Calculated properties

Cu2TiV3(PO4)6 [P1] by r²SCAN+U -> mean Bader basin volume V_Bader of Cu 11.9 Å3, mean Bader basin volume V_Bader of Ti 6.8 Å3, mean Bader basin volume V_Bader of V 7.1 Å3, mean Bader basin volume V_Bader of P 2.8 Å3, mean Bader basin volume V_Bader of O 15.0 Å3
sodium indium chloride Na5InCl8 [Cmmm, no. 65] by r²SCAN+rVV10 -> mean Bader basin volume V_Bader of Na 9.1 Å3, mean Bader basin volume V_Bader of In 13.5 Å3, mean Bader basin volume V_Bader of Cl 34.4 Å3